Calculated properties

Formula, Symmetry, System, Method, Work function φ [eV]
Ta₁₂NbO₃₃, #5, "(110) surface, terminated by a half layer of O over O", DFT (r2SCAN), 6.59
Mn₃FeCo₄, #123, "(001) surface, terminated by Mn over Co, Mn and Co", DFT (r2SCAN), 3.92
Ru₂VGa, #225, "(100) surface, terminated by VGa over 2 Ru", DFT (r2SCAN), 3.94
Ca₆Ag₃Ge₅, #8, "(001) surface, terminated by Ca over Ag and Ag", DFT (r2SCAN), 3.26
Li2Sr3, P42/mnm, "(100) surface, ending in half a plane of Sr over 2 Li", DFT (r2SCAN), 2.65
Ni5P2, P63cm, "(0001) surface, ending in 3 Ni over Ni", DFT (r2SCAN), 4.48
Y₄Rh₃Zn, #47, "(011) surface, terminated by Rh (out of YRh) over YZn", DFT (r2SCAN), 3.60
Cu₂SiTe₃, #9, "(111̄) surface, terminated by 2 Te over CuSi", r²SCAN+rVV10, 4.66
YPt₃B, #99, "(001) surface, terminated by 2 Pt over B", DFT (r2SCAN), 5.31
Zr₆C₂O₃N, #12, "(001) surface, terminated by a half layer of O over 3 Zr", DFT (r2SCAN), 4.30
La₂W₂Si₂C, #12, "(001) surface, terminated by LaSi over W", DFT (r2SCAN), 2.88
MnNb3S6, P6322, "(10-10) surface, ending in half a plane of Nb2S4 over MnNb2S4", DFT (r2SCAN), 4.47
CeNiC₂, #38, "(100) surface, terminated by a half layer of Ce over NiC₂", DFT (r2SCAN), 2.47
Ba₃Ga₄Si₂, #12, "(100) surface, terminated by Ga over Si", DFT (r2SCAN), 3.82
NaCl-type GdTe, -, "(110) surface, terminated by a half layer of GdTe over GdTe", r²SCAN+rVV10, 3.25
Co₃Ge₂, #166, "(0001) surface, terminated by 3 Co over Ge", DFT (r2SCAN), 4.76
B2 ZrCo, Pm-3m, "(111) surface, ending in Co over Zr", DFT (r2SCAN), 3.72
CeCoIn₅, #123, "(100) surface, terminated by a half layer of In over CeCoIn₂", DFT (r2SCAN), 4.05
LaPt₂Zn₃, #191, "(101̄0) surface, terminated by LaZn over Pt", DFT (r2SCAN), 3.05
cubic LaTiO3, Pm-3m, "(310) surface, ending in TiO (out of LaTiO) over 2 O", DFT (r2SCAN), 2.11
Ba₂IrPtIn₄, #38, "(001) surface, terminated by a half layer of Ba over 2 In and Pt", DFT (r2SCAN), 2.67
Bi₄As₃S, #6, "(001) surface, terminated by Bi over AsS", r²SCAN+rVV10, 3.68
Sc3Si5, Fdd2, "(101) surface, ending in half a plane of Si over 2 Si", DFT (r2SCAN), 4.06
Cu₇Al, #225, "(111) surface, terminated by 4 Cu over Cu₃Al", DFT (r2SCAN), 4.87
Sc₄TiN₅, #139, "(101) surface, terminated by a half layer of Sc over N, Sc, N and Ti", DFT (r2SCAN), 2.57
4H-BaRuO₃, #194, "(0001) surface, terminated by Ru over BaO₃", DFT (r2SCAN), 4.09
CeAu₄Cd₂, #139, "(100) surface, terminated by a half layer of CeCd₂ over 2 Au", DFT (r2SCAN), 3.24
CaMnIrGe₂, #119, "(103) surface, terminated by Ir over Ge", DFT (r2SCAN), 4.46
LaRu₂GeP, #107, "(101) surface, terminated by Ge over Ru", DFT (r2SCAN), 4.60
Sc₅SiS₄, #87, "(100) surface, terminated by a half layer of ScS over ScS, ScS and ScSi", DFT (r2SCAN), 2.78
CrO₂, #62, "(101) surface, terminated by O over O and CrO", DFT (r2SCAN), 6.41
MgCu₂ Laves phase, -, "(110) surface, terminated by MgCu over Cu", DFT (r2SCAN), 3.92